Calculated properties

GFN1-xTB (tight binding) gives SiSn [Cm, no. 8] (pressurized to 6 GPa) (remark: doubtful: this method may have relaxed the cell to another structure than the given one; without LO-TO splitting) a maximum zone-center phonon frequency (no LO-TO splitting) of 550 1/cm.
hybrid DFT (HSE06) predicts that In2Al2NSb3 [P3m1, no. 156] has a lowest optical phonon frequency at Γ (imaginary shown as negative) of 30.26 1/cm.